First-principles data

[DFT (r2SCAN)] Sr6HfO8 (space group Fm-3m): modulus of elasticity in shear = 59 GPa, elastic modulus (E) = 147 GPa